According to HSE06+D3, Ar (Fm-3m) (at 4.5 GPa) has a theoretical band gap of 10.91 eV. In the lab, Ar (fcc, Fm-3m) at ambient pressure shows a band gap of 14.15 eV.
At the rev-vdW-DF2 level, Ta2C (I4/mcm) shows a theoretical band gap of 0.00 eV. As measured, Ta2C (hexagonal) has a band gap of 0 eV (metallic, no gap).